Formula; System; Theory; Remark; Al 2p3/2 XPS binding energy referred to the vacuum level of the surface before adsorption and calibrated to a single measured peak [eV]
bare (0001) surface of α-Al2O3; "surface Al atom (bonded to 3 O, and to F of the adsorbate; 0.3 Å above the adsorbate-free surface's top heavy atom) beside intact adsorbed ClF3, surface concentration Γ = 0.73 nm⁻²"; r²SCAN ΔSCF on r²SCAN+rVV10 geometries; "its lab check passed, but had no case like this; its calibration, in a metal, may not carry over; at best metastable, as a reacted form is lower"; 78.70